Computed values

Q: What does PET-OMat-S (machine-learned potential) give for Cu2 Li1 Y2 (P4/mbm) (remark: without LO-TO splitting)?
A: The ω_max(Γ) is 277 1/cm.

Q: What does MACE-MPA-0 (machine-learned potential) give for Co2Ni2Cu (R3m) (remark: without LO-TO splitting)?
A: The ω_max(Γ) is 260 1/cm.

Q: What does GGA-PBEsol give for Hg2 Si1 Te4 (I-42m) (remark: without LO-TO splitting)?
A: The ω_max(Γ) is 354 1/cm.

Q: What does GGA-PBEsol give for Cd3 Pb1 S4 (Pm) (remark: without LO-TO splitting)?
A: The ω_max(Γ) is 298 1/cm.